Calculated properties

HSE06 gives Fr8Hg2As3P (Pm) an energy of mixing from Fr4HgP2 and Fr4HgAs2 in the R-3m structure of 0.499 meV/atom.